Formula  Space group  Functional  Result
MgSi₂B₁₂  Cmc2₁  r²SCAN  net moment 0.00 μB per atom
InZr2SiN5  Cm  r²SCAN  energy of formation -1.23 eV per atom
TlVF3  P63mc  HSE  theoretical band gap 2.89 eV
Li₆LaAs₃  R3̄m  r²SCAN  density 3.89 g/cm³; energy above competing phases 12 meV/atom; cohesive energy 3.22 eV/atom
NiFe₃O₅F  C2  r²SCAN+U  largest atomic moment 3.88 μB; magnetisation 0.00 T; lead of parallel spins over the best other order -198 meV per magnetic atom
YCoC  P4₂/mmc  r²SCAN  energy of formation -0.37 eV per atom
Ga2MoO5  Pnnm  r²SCAN  energy of formation -2.00 eV per atom
VBrF₂  I4₁/amd  r²SCAN+U  density 3.46 g/cm³; energy above competing phases 5 meV/atom